DFT results

Crystal	Symmetry	Case	Method	Remark	Result
reaction SiH$_{2}$I$_{2}$* → SiH$_{2}$I* + I* on Ru/Si-terminated CsCl-type RuSi(110) precovered with 14.4 Si per nm²	-	supercell area of 0.97 nm²	r2SCAN+rVV10//rev-vdW-DF2	the same calculation in rev-vdW-DF2 missed its lab check on clean surfaces' barriers	E$_{TS}$ − E$_{IS}$, with the adsorbed reactant as initial state 0.74 eV; apparent activation barrier, referenced to the gas-phase reactant 0.20 eV
silicon (111) with a full monolayer of CH$_{3}$, one on each top-layer atom	-	etch step (*Si)3Si(CH3) + HF(g) + HF(g) → (*Si)3SiF + CH4(g) + HF(g) (HF replacing CH3, with a second HF as the proton's relay), cell area 1.15 nm²	HSE06-D3(BJ)//r2SCAN+rVV10	its k-points omit Γ, so the gap may be too wide	lowest unoccupied energy level of the slab relative to vacuum after the reaction step and removal of any gaseous product -2.78 eV
a-Ni$_{45}$Al$_{30}$O$_{25}$	-	quenched melt, initial moments set parallel	r2SCAN on PBEsol geometries	its elements have begun to separate, so it may depend on the cell's size; this functional tends to overestimate metals' moments; a learned potential made the glass	DOS at the Fermi level 0.47 states/(eV atom)
indium(III) phosphide (InP)	-	Mn at the In position (MnIn), charge -1, spin 5/2, about Td symmetry, nucleus: Mn with 4 P at 2.48 Å, part of the defect and with the most spin	PBEsol on HSE06 geometries	not checked against measurements	⁵⁵Mn NQCC (eQV_zz/h) 0.00 MHz
a-Hf$_{2}$Si$_{2}$O$_{5}$N$_{2}$	-	reaction Si-O + HBr → Si-Br + H-O of one molecule with one Si-O bond, in the TS for cleavage of one 1.61 Å bond selected for a low saddle-point energy, between the attacked Si (bonded to 3 O, 1 N) and the leaving O (bonded to 2 Si, bond angle 176°)	r2SCAN+rVV10	a learned potential made the glass; the attacked bond doesn't fully break	imaginary frequency (rest of the glass fixed) 464 cm-1; Si(attacked)–O(leaving) distance 1.73 Å; Si–Br distance (attacked atom to the molecule's Br) 2.80 Å; distance between the attacking molecule's bromine and the transferring hydrogen 1.72 Å; internuclear distance r from the migrating H to the leaving-group O 1.22 Å
AlN(10-10), with one NH2 on each top Al and one H on each top N	-	band of the antisymmetric Al-N stretch of NH bonded to three Al (one mode per cell) at the reacting site after the step N-H* + HfCl4 → N-HfCl3* + HCl, 0.9 nm² cell	PBEsol	not checked against measurements; the product may have lower forms; less sure, as it couples to atoms that were held; rough, from few k-points	IR intensity per cell summed over both in-plane directions 63 km/mol
Ta(CH$_{3}$)$_{2}$Cl* + NH* formation from Ta(CH$_{3}$)$_{2}$(NH)Cl* on the (10$\bar{1}$1) plane of ε-TaN with a terminating N layer	-	-	harmonic transition-state theory on optB88-vdW//rev-vdW-DF2	the same calculation in rev-vdW-DF2 missed its lab check on barriers	log10(k$_{f}$/s⁻¹) at 200 °C 3.8; log10(k$_{f}$/s⁻¹) at 300 °C 5.4; log10(k$_{f}$/s⁻¹) at 400 °C 6.5; log10 of the reverse rate coefficient in s⁻¹ per surface site at 300 °C, for unit coverages of the reacting species 7.6
hydroxylated bixbyite In2O3(111), with 3.4 bridging OH per nm²	-	C atom (in C2H6Ga; bonded to 3 H and Ga; C-Ga 1.95 Å) of the adsorbed product of the step O-H* + GaMe3 → O-GaMe2* + CH4, coverage 0.56 per nm²	PBEsol ΔSCF on r2SCAN+rVV10 geometries	its lab check passed, but had no case like this; the product may have lower forms	C 1s binding energy (referenced to the vacuum level of the adsorbate-free surface, calibrated to one measured line) 287.80 eV
hafnium mononitride (HfN)	Fm$\bar{3}$m, #225	migration of the Ir interstitial	r2SCAN	not checked against measurements	3D migration barrier 1.63 eV; dissolution energy of Ir at the rate-limiting saddle point (reference: bulk iridium) 10.47 eV; ΔE (true interstitial − most stable form, on a host atom's site) 1.22 eV; migration barrier for purely interstitial diffusion, without occupying a host lattice site 0.41 eV
α-cristobalite SiO2(101) with 4.9 single silanols per nm²	-	band of the bend of OH bonded to Si (mixed with the bend of CH bonded to two C and Hf; one mode per cell) at the reacting site after the step O-Hf(C5H5)2Cl* + H2O → O-Hf(C5H5)2(OH)* + HCl (earlier: HfCp2Cl2 binds at O-H and loses Cl as HCl), 1.6 nm² cell	PBEsol	not checked against measurements; another conformer than in r2SCAN+rVV10; the product may have lower forms	out-of-plane IR intensity per cell 62 km/mol
near-interface hydrogen interstitial in a-Al$_{2}$O$_{3}$/ML-WSe$_{2}$	-	0.4 Å into monolayer WSe$_{2}$ from interface 2, bonded to 1 O in charge state +1 and to 1 Al in charge state -1	HSE06+D3(BJ)	one site in one model; one charge is only metastable; includes a wider rearrangement of the stack; not converged with the cell's size; its depth differs with its charge; this method missed its lab check	trap level E$_{t}$(+1/0) measured from E$_{V}$ of the WSe$_{2}$ monolayer 2.67 eV; trap depth ε(+1/0) below the monolayer WSe$_{2}$ CBM -0.93 eV; defect level (+1/0) above E$_{V}$ of a-Al$_{2}$O$_{3}$ 4.87 eV; E$_{C}$ − E$_{t}$ (+1/0, a-Al$_{2}$O$_{3}$) 0.56 eV
the reaction Ti(C6H6)2* → Ti(C6H6)* + C6H6* on Si-terminated C54-TiSi2(111) precovered with 5.5 I per nm²	-	1.82 nm² cell	r2SCAN+rVV10//rev-vdW-DF2	the same calculation in rev-vdW-DF2 missed its lab check on clean surfaces' barriers; DFT didn't follow the whole path; it binds differently on the clean surface; the clean surface's value is doubtful	difference in gas-referenced transition-state energy between the covered and clean surfaces (covered − clean) -0.71 eV